DFT results

crystal; system; theory; remark; quadrupole coupling C_Q of ¹¹⁵In [MHz]
amorphous In-Ga-Zn oxide (In:Ga:Zn = 4:2:3); "In atom (bonded to 5 O; 3.19 Å from the defect) at an O vacancy holding one H (charge -1; as H on metal; the missing O was bonded to 2 In and 1 Ga; nearest metals Ga at 1.7 Å, In at 2.1 Å, Zn at 2.7 Å, In at 3.4 Å and Zn at 3.5 Å)"; HSE06 on r²SCAN geometries; "such values missed their lab check, which had only other elements; a learned potential made the glass; it may ionize in a larger cell; metals trap two of the electrons, and in HSE06 such forms are almost never as stable as charge +1; includes a lasting rearrangement of the glass"; 231
a-In–Ga–Zn–O with cation ratio In:Ga:Zn = 2:1:1; "In atom (bonded to 5 O; 2.25 Å from the defect) at an O vacancy (charge +2; the missing O was bonded to 2 In and 1 Ga; nearest metals In at 2.3 Å, Ga at 2.4 Å, In at 2.4 Å, In at 2.7 Å and Ga at 3.5 Å)"; LAK on r²SCAN geometries; "such values missed their lab check, which had only other elements; a learned potential made the glass; includes a lasting rearrangement of the glass"; 172